Computed values

When BaScTi2O6 [No. 123] is calculated with MACE-MPA-0 (machine-learned potential), the elastic constant C44 is 29.37 GPa, the isotropic Poisson ratio (VRH) is 0.357, the longitudinal acoustic velocity (polycrystalline average) is 7.052 km s⁻¹, the aggregate shear-wave velocity VS is 3.330 km s⁻¹ and the Debye temperature from elastic constants is 484.1 K.
When ordered ScSi1.25Ge0.75 [No. 8] is calculated with PET-OMat-S (machine-learned potential), the formation energy per atom is -0.52 eV atom⁻¹.
When Zr4Co7Ge6 [Im-3m] is calculated with LDA (remark: doubtful: it includes the strain energy of another functional's geometry), the formation energy per atom is -0.72 eV atom⁻¹.
We ran PBEsol on Hf3GeO [No. 63] (+2.4% uniaxial strain parallel to [100]) (remark: doubtful: two programs disagree under PBEsol) and found that its Im(ñ) at 589 nm is 2.765.
When VZrCN [No. 160] is calculated with optB88-vdW, the formation energy per atom is -1.15 eV atom⁻¹.
When Ti3Nb3Ir2 [Pmm2] is calculated with r2SCAN, the cell volume per atom is 16.3 Å^3/atom.
We ran AM05 on V2B [No. 140] (pressurized to 10 GPa) and found that its density of states within about 0.2 eV of the Fermi energy is 0.591 states/eV per atom.
We ran PBEsol on CuVO3 [No. 204] (remark: doubtful: two programs disagree under PBEsol) and found that its reflectance at 589 nm is 29.39 %, its Im(ñ) at 589 nm is 1.524 and its Im(ñ) at 193 nm is 1.004.
We ran AM05 on ordered W0.5Mo0.5Pd2 [No. 123] and found that its density of states within about 0.2 eV of the Fermi energy is 0.761 states/eV per atom.
When Mo15Ru [No. 221] is calculated with PET-OMat-S (machine-learned potential), the lowest Γ-point phonon frequency excluding acoustic modes (imaginary reported as negative) is 103.0 cm-1.
When SnGeO4 [Cmmm] is calculated with PBEsol, the Debye temperature from elastic constants is 602.0 K.
When ordered HfSb0.5As0.25P0.25 [No. 164] is calculated with OFR2, the density of states within about 0.2 eV of the Fermi energy is 0.226 states/eV per atom.